Simulation summary

gallium antimonide (space group F-43m), recoiling Ga atom, bonded to 4 Sb, 144-atom cell at 0 K, kicked about 3° off [-1-1-1], 68° from pointing at a bonded neighbour, on a line that passes 2.3 Å from the Sb atom 4.5 Å ahead
functional: r2SCAN molecular dynamics
remark: not checked against measurements
stored energy of the relaxed damage for a recoil energy of 6.31 eV: 4.08 eV
stored energy of the relaxed damage for a recoil energy of 6.91 eV: 4.07 eV

IGZO, recoiling O atom, layered, Ga/Zn-ordered structure, axes b < a < c, bonded to 2 Ga and 2 Zn, 182-atom cell at 0 K, kicked about 3° off [-100], 58° from pointing at a bonded neighbour, on a line that passes 0.5 Å from the Ga atom 3.9 Å ahead, one trajectory after a recoil of 24.8 eV
functional: DFT (r2SCAN)
remark: not checked against measurements
stored energy E_stored of the displacement damage after structural relaxation: 5.11 eV

gallium phosphide (space group F-43m), recoiling P atom, bonded to 4 Ga, 144-atom cell at 0 K, kicked along [1 0.08 0.09], 55° from pointing at a bonded neighbour, on a line that passes 1.4 Å from the Ga atom 4.3 Å ahead, one trajectory after a recoil of 15.7 eV
functional: RPBE on r2SCAN geometries
remark: not checked against measurements
stored energy E_stored of the displacement damage after structural relaxation: 7.14 eV

tungsten diselenide, recoiling W atom, 2H polytype, bonded to 6 Se, 150-atom cell at 0 K, at r2SCAN+rVV10's lattice, kicked along [1 -0.71 -0.29 -0.73], 24° from pointing at a bonded neighbour, on a line that passes 1.0 Å from the Se atom 2.3 Å ahead, one trajectory after a recoil of 27.1 eV
functional: RPBE on r2SCAN geometries
remark: not checked against measurements
stored energy E_stored of the displacement damage after structural relaxation: 8.24 eV

aluminum arsenide (space group F-43m), recoiling Al atom, bonded to 4 As, 144-atom cell at 0 K, kicked about 3° off [111], 3° from pointing at a bonded neighbour, on a line that passes 0.1 Å from the As atom 2.5 Å ahead, one trajectory after a recoil of 24.8 eV
functional: RPBE on r2SCAN geometries
remark: not checked against measurements
stored energy E_stored of the displacement damage after structural relaxation: 9.98 eV

hafnium oxide, recoiling O atom, monoclinic baddeleyite structure, axes a < b < c, β = 99°, bonded to 3 Hf, 192-atom cell at 0 K, kicked along [1 -0.98 0.34], 17° from pointing at a bonded neighbour, on a line that passes 0.6 Å from the Hf atom 2.0 Å ahead, one trajectory after a recoil of 42.8 eV
functional: PBEsol on r2SCAN geometries
remark: not checked against measurements
stored energy E_stored of the displacement damage after structural relaxation: 4.84 eV

gallium nitride (space group P63mc), recoiling Ga atom, wurtzite structure, bonded to 4 N, 192-atom cell at 0 K, kicked about 3° off [11-20], 33° from pointing at a bonded neighbour, on a line that passes 0.2 Å from the Ga atom 3.2 Å ahead
functional: r2SCAN molecular dynamics
remark: not checked against measurements
stored energy of the relaxed damage for a recoil energy of 74 eV: 8.15 eV

molybdenum disulfide, recoiling S atom, 2H polytype, bonded to 3 Mo, 150-atom cell at 0 K, at r2SCAN+rVV10's lattice, kicked along [-1 0.24 0.76 0.03], 38° from pointing at a bonded neighbour, on a line that passes 0.9 Å from the S atom 3.0 Å ahead, one trajectory after a recoil of 18.8 eV
functional: HSE06 on r2SCAN geometries
remark: not checked against measurements
stored energy E_stored of the displacement damage after structural relaxation: 6.06 eV